At the GLLB-SC level, ordered Mo0.75W0.25O3 (space group Cm) shows a theoretical E_gap of 3.32 eV. At the HSE06 level, Mo2Ni (space group I4/mcm) shows a theoretical E_gap of 0.00 eV. According to MN15-L, C5H10N2S2 (space group C2/c) has a theoretical E_gap of 3.75 eV. At the HSE06 level, TaW5Mo (space group Fmm2) (biaxially strained by -4.5% in the (001) plane) shows a theoretical E_gap of 0.00 eV. At the r²SCAN level, PbCuAsS4 (space group C2) shows a theoretical E_gap of 0.00 eV. At the vdW-DF2 level, Rb4AgH5 (space group R-3m) (keeping the Rb4KH5 lattice) shows a theoretical E_gap of 1.07 eV. At the HSE06+D3(BJ) level, LuOBr (space group Pmmn) (keeping the ScOBr lattice) shows a theoretical E_gap of 5.56 eV. According to HSE06, K2GaH5 (space group P4/mmm) has a theoretical E_gap of 2.06 eV. According to HSE06, NaSr2Fe2N3 (space group C2/c) (-1.5% strain applied along the [100] axis) has a theoretical E_gap of 1.70 eV. At the HSE06 level, monoclinic CaGe2O5 (under 12 GPa) shows a theoretical E_gap of 5.32 eV. At the HSE06 level, Sr3Pd3Ga2Sn (space group Cm) shows a theoretical E_gap of 0.00 eV. According to HSE06+D3, InAlSe3 (space group Cmc21) (biaxially strained by -1.5% in the (010) plane) has a theoretical E_gap of 2.23 eV. At the HSEsol level, SrAg4Sb4 (space group I4/m) shows a theoretical E_gap of 0.00 eV. According to r2SCAN+rVV10, Fe3PbTe2 (space group P63/mmc) (on the lattice of Fe3GeTe2) has a theoretical E_gap of 0.00 eV. According to GGA-PBEsol, Ni7Ge4 (space group Imm2) has a theoretical E_gap of 0.00 eV. At the HSE06 level, Cs2RbKCd4P4 (space group C2/m) (-2% biaxial strain in the (010) plane) shows a theoretical E_gap of 1.02 eV. At the HSE06 level, CuMoO4 (space group C2/c) shows a theoretical E_gap of 2.45 eV. At the r²SCAN level, Sr3CoZnO6 (space group R-3c) (alternating spin-up and spin-down (0001) planes) shows a theoretical E_gap of 0.00 eV. According to HSE06, GeSb2S4 (space group I-4m2) has a theoretical E_gap of 0.00 eV. According to HSE06+D3(BJ), HfTiS3Se (space group Cm) (on the lattice of HfZrS3Se) has a theoretical E_gap of 1.18 eV. At the WC level, PbGe2Si5 (space group Pmm2) (under 8 GPa) shows a theoretical E_gap of 0.00 eV. According to SCAN, CuTlSeS (space group P-4) has a theoretical E_gap of 0.00 eV. According to HSE06, Ni4Cu3 (space group I4/mmm) (biaxially strained by +1.5% in the (001) plane) has a theoretical E_gap of 0.00 eV. At the LDA level, Ti12CO3N2 (space group Cmm2) (under 10 GPa) shows a theoretical E_gap of 0.00 eV. According to GGA-PBEsol, Fe3Ir (space group P63/mmc) (+1.5% biaxial strain in the (0001) plane) has a theoretical E_gap of 0.00 eV. According to HSE06, ordered Sn0.75Ge0.25Te (space group Fmmm) has a theoretical E_gap of 0.00 eV. According to r²SCAN, chalcopyrite ZnGeAs2 (space group I-42d) has a theoretical E_gap of 0.58 eV. Measurements on ZnGeAs2 (I-42d) find a band gap of 1.15 eV (chalcopyrite, 300 K). At the DD-RSH-CAM level, ScBiGa2O6 (space group P-3) shows a theoretical E_gap of 4.53 eV. According to HSE06, Ba2Sr4N3H3 (space group C2/m) (+1.5% biaxial strain in the (010) plane, other dimensions held) has a theoretical E_gap of 2.61 eV. At the LDA level, Al8C2S7O (space group Cm) (+0.75% biaxial strain in the (010) plane) shows a theoretical E_gap of 1.89 eV. According to r²SCAN, Fe7Co2 (space group P-3m1) (biaxially strained by +1.5% in the (0001) plane) has a theoretical E_gap of 0.00 eV. According to r²SCAN, Ti3Ga4 (space group Immm) (keeping the Zr3Ga4 lattice) has a theoretical E_gap of 0.00 eV.